{"compound": "clean Co(0001)", "system": "reaction WCl4* → WCl3* + Cl* (further dissociation; following WCl5 → WCl4* + Cl*; the grafted W is bonded to four Co of the surface), in-plane supercell area 0.84 nm²", "method": "transition-state theory on RPBE//r2SCAN+rVV10", "remark": "not checked against measurements", "base-10 logarithm of the barrier-crossing rate constant in s⁻¹ at 100 °C": 10.1, "base-10 logarithm of the barrier-crossing rate constant in s⁻¹ at 200 °C": 10.7, "base-10 logarithm of the barrier-crossing rate constant in s⁻¹ at 300 °C": 11.1, "base-10 logarithm of the barrier-crossing rate constant in s⁻¹ at 400 °C": 11.3}
{"compound": "H/Ge(110) surface, H-covered everywhere but the reaction site", "system": "reaction SnH3* + H* → SnH2* + H2(g) (elimination from an adsorbed fragment; the group's H leaves with the other site's H) at two bonded surface atoms (Ge-SnH3 and Ge-H), in-plane supercell area 1.36 nm²", "method": "transition-state theory on RPBE//r2SCAN+rVV10", "remark": "not checked against measurements", "base-10 logarithm of the barrier-crossing rate constant in s⁻¹ at 300 °C": 2.1, "base-10 logarithm of the barrier-crossing rate constant in s⁻¹ at 400 °C": 3.7, "base-10 logarithm of the barrier-crossing rate constant in s⁻¹ at 500 °C": 4.9}
{"compound": "clean InP(110) surface", "system": "reaction Sb(CH3)3(g) → Sb(CH3)2* + CH3* (dissociative adsorption; Sb(CH3)2 goes to the P atom and CH3 to the In atom) at two top atoms that face each other across a trough (bare In and bare P), A_cell = 1.47 nm²", "method": "transition-state theory on r2SCAN+rVV10", "remark": "this method missed its lab check on barriers", "base-10 logarithm of the forward reaction rate constant (s⁻¹) from the adsorbed complex at 400 °C": 4.0, "base-10 logarithm of the forward reaction rate constant (s⁻¹) from the adsorbed complex at 550 °C": 5.6, "base-10 logarithm of the forward reaction rate constant (s⁻¹) from the adsorbed complex at 700 °C": 6.6}
{"compound": "OH-covered a-InGaZnO4 with 6.9 OH sites per nm²", "system": "reaction O-H* + O-TiCl3* → (O)2TiCl2* + HCl (later ligand exchange; following O-H* + TiCl4 → O-TiCl3* + HCl; the grafted Ti is bonded to one O and one OH of the surface), A_cell = 1.16 nm²", "method": "transition-state theory on RPBE//r2SCAN+rVV10", "remark": "r2SCAN+rVV10 missed its lab check on barriers; one patch of a glass that a learned potential made", "common logarithm of the barrier-crossing rate coefficient in s⁻¹ at 100 °C": 11.3, "common logarithm of the barrier-crossing rate coefficient in s⁻¹ at 200 °C": 11.6, "common logarithm of the barrier-crossing rate coefficient in s⁻¹ at 300 °C": 11.8, "common logarithm of the barrier-crossing rate coefficient in s⁻¹ at 400 °C": 11.9}
{"compound": "bare Ti(0001)", "system": "reaction ZnEt2 → ZnEt* + Et* (dissociative adsorption), 1.19 nm² cell", "method": "transition-state theory on rev-vdW-DF2//r2SCAN+rVV10", "remark": "r2SCAN+rVV10 missed its lab check on barriers; its electronic state is in doubt; may bind too weakly, as it quenches the slab's magnetism in r2SCAN+rVV10; r2SCAN+rVV10's magnetism here may be an artefact", "log10 of the surface reaction rate constant in s⁻¹, starting from the adsorbed state, at 100 °C": 6.4, "log10 of the surface reaction rate constant in s⁻¹, starting from the adsorbed state, at 200 °C": 8.0, "log10 of the surface reaction rate constant in s⁻¹, starting from the adsorbed state, at 300 °C": 9.1, "log10 of the surface reaction rate constant in s⁻¹, starting from the adsorbed state, at 400 °C": 9.8}
{"compound": "F-terminated α-quartz SiO2(0001) (9.7 F/nm²)", "system": "etch step (*O)SiF3 + HF(g) + NH3(g) → *OH + NH3(g) + SiF4(g) (HF breaking the last Si-O back bond, with NH3 as the proton's relay; once the site has reacted with 1 HF), A_cell = 1.44 nm²", "method": "transition-state theory on r2SCAN+rVV10", "remark": "this method missed its lab check on barriers; a barrierless path may exist; the products lie above the transition state", "lg k, k in s⁻¹, from an intermediate at 25 °C": 2.2, "lg k, k in s⁻¹, from an intermediate at 250 °C": 6.6, "lg k, k in s⁻¹, from an intermediate at 600 °C": 9.0}
{"compound": "otherwise clean AlAs(110)", "system": "reaction CH3* + H* → CH4(g) (recombinative desorption) at two bonded surface atoms (Al-CH3 and As-H), A_cell = 1.36 nm²", "method": "transition-state theory on RPBE//r2SCAN+rVV10", "remark": "r2SCAN+rVV10 missed its lab check on barriers; a higher saddle may lie on the way", "common logarithm of the barrier-crossing rate coefficient in s⁻¹ at 400 °C": 3.2, "common logarithm of the barrier-crossing rate coefficient in s⁻¹ at 550 °C": 5.0, "common logarithm of the barrier-crossing rate coefficient in s⁻¹ at 700 °C": 6.2}
{"compound": "beta-Si3N4 (0001) surface, 6.0 OH/nm² + 6.0 NH/nm²", "system": "reaction O-H* + ZnEt2 → O-ZnEt* + C2H6 (first ligand exchange), in-plane supercell area 1.50 nm²", "method": "transition-state theory on rev-vdW-DF2//r2SCAN+rVV10", "remark": "r2SCAN+rVV10 missed its lab check on barriers", "log10 of the surface reaction rate constant in s⁻¹, starting from the adsorbed state, at 100 °C": 4.7, "log10 of the surface reaction rate constant in s⁻¹, starting from the adsorbed state, at 200 °C": 6.5, "log10 of the surface reaction rate constant in s⁻¹, starting from the adsorbed state, at 300 °C": 7.6, "log10 of the surface reaction rate constant in s⁻¹, starting from the adsorbed state, at 400 °C": 8.4}